CCHCHC* → 2 CHC* on Ru(10-15) by RPBE//rev-vdW-DF2 → activation barrier relative to the adsorbed reactant 0.88 eV